First-principles data

| crystal | space group | method | remark | mixing energy relative to LuF3 and ScF3 in the P-3m1 structure [meV per atom] |
|---|---|---|---|---|
| Lu2ScF9 (lutetium scandium fluoride) | R-3, rhombohedral | DFT-HSE06 | doubtful: it includes the strain energy of another functional's geometry | 4.671 |